rhombohedral LaPdCuAl (#160) | r²SCAN | enthalpy of formation: -0.61 eV atom⁻¹
monoclinic SrCe3Ti4O12 (#6) | r²SCAN+U | enthalpy of formation: -3.53 eV atom⁻¹
monoclinic Sr3Ag7Ge4 (#12) | r²SCAN | enthalpy of formation: -0.28 eV atom⁻¹
orthorhombic RbHgSe (#25) | r²SCAN+rVV10 | enthalpy of formation: -0.71 eV atom⁻¹